When tetragonal Mn4Fe10AlB4 in P-4m2 is calculated with r²SCAN, the density is 7.11 g/cm³, the energy above competing phases is 37 meV/atom, the cohesive energy is 4.83 eV/atom and the states at Fermi level is 0.48 per eV per atom. When the rhombohedral LiTaO3(11-20)/monoclinic ZrO2(110) interface is calculated with r2SCAN+rVV10 with HSE06 band edges, the valence offset (film less substrate) is -0.484 eV and the conduction offset (film less substrate) is -0.442 eV. When ScSi on CdS(0001) is calculated with r²SCAN, the interface energy is -1.21 J/m². When the hexagonal Ru(10-10)/monoclinic AlGa3N4(010) [wurtzite (11-20)] interface is calculated with r2SCAN+rVV10, the shortest distance across is 1.97 Å and the interface dipole is 0.153 eV. We ran r2SCAN+rVV10 with HSE06 band edges on the zinc-blende ZnTe(110)/trigonal CaMg2As2(10-11) interface and found that its valence offset (film less substrate) is -0.407 eV and its conduction offset (film less substrate) is -0.215 eV. We ran r2SCAN+rVV10 on the tetragonal MnIr(110)/c-BN(110) interface and found that its shortest distance across is 1.93 Å and its interface dipole is -0.584 eV. When η-Ti3N2 (partner: GaN(10-10), face: (0 0 1)) is calculated with r2SCAN+rVV10, the work of adhesion to GaN(10−10) by r2SCAN+rVV10 is 3.85 J/m². We ran r2SCAN+rVV10 on the cubic K2SiF6(111)/rhombohedral CaPtF6(01-12) interface and found that its work of separation is 0.325 J/m², its shortest distance across is 2.40 Å and its interface dipole is -0.829 eV. We ran r2SCAN+rVV10 with HSE06 band edges on the perovskite CaSnO3(010)/tetragonal PbTiO3(100) interface and found that its valence offset (film less substrate) is -1.50 eV and its conduction offset (film less substrate) is -0.153 eV. When the tetragonal LaOCl(001)/hexagonal MoSe2(0001) interface is calculated with r2SCAN+rVV10, the work of separation is 0.253 J/m², the shortest distance across is 3.57 Å and the interface dipole is 0.0108 eV. We ran r2SCAN+rVV10 on the cubic CuBr(110)/tetragonal CdSiAs2(110) interface and found that its work of separation is 0.812 J/m², its shortest distance across is 2.28 Å and its interface dipole is -0.0446 eV. When the cubic BeSe(110)/HfO2(011) (Pbca) interface is calculated with r2SCAN+rVV10 with HSE06 band edges, the valence offset (film less substrate) is 3.29 eV and the conduction offset (film less substrate) is 0.621 eV.